Computed values

Q: What does HSE06+SOC give for orthorhombic SiP in Cmc21?
A: The relaxation-time-normalized electrical conductivity of the undoped crystal parallel to the a axis at 900 K is 0.00019 ×10¹⁸ per Ω m s, the intrinsic b-axis conductivity per unit relaxation time (σ_b/τ) at T = 900 K is 0.00012 ×10¹⁸ per Ω m s and the σ_c/τ (undoped, 900 K) is 7.9e-05 ×10¹⁸ per Ω m s.